crystal, symmetry, case, method, result
Sc2SeTe2, "R-3m, no. 166", -, r2SCAN+rVV10, lattice parameter a 3.995 Å; unit-cell parameter c 29.79 Å; mass density 5.130 g cm⁻³; mean distance to the closest neighbouring atom 2.826 Å
TiSnS2Se2, "C2/m, no. 12", (100) in-plane biaxial strain of -0.8%, r2SCAN+rVV10, lattice parameter a 13.68 Å; unit cell dimension b 3.559 Å; unit-cell parameter c 6.323 Å; mass density 4.733 g cm⁻³; mean distance to the closest neighbouring atom 2.508 Å; shortest center-to-vertex distance in the Ti coordination polyhedron 2.454 Å